First-principles data

Compound  System  Method  V‡ per cation site [Å³]  c/a ratio at the transition state  Computed electronic band gap (at the transition state) [eV]
wz-GaN with Sc on 33.3% of all cation sites, added plane by plane to adjacent (0001) layers  free of stress, Ga32Sc16N48 per cell, coherent 180° polarization switching through the hexagonal layered form  r²SCAN+rVV10  23.40  1.278  2.0